ZrTiMn2Co2Ga2 (P-4m2), 1 + 1 superlattice | MACE-MPA-0 (machine-learned potential) | B0 139 GPa
NiC (Cmcm) | DFT (PBEsol) | V/N 8.0 Å^3/atom